DFT results

We ran B3LYP-D4/C-PCM on the third transition state in the aqueous cleavage of the In-O bond of InCl2(H2O)-OIn(OH)2(H2O) (a cluster model of In2O3) by HF2⁻ (3 further explicit waters, etchant at 1 mol/L, a path on which the metal first binds the new group; at this point: 2 H transfers) and found that its d(In–O) for the bond to the leaving group is 2.286 angstrom and its imaginary frequency magnitude is 858 cm⁻¹.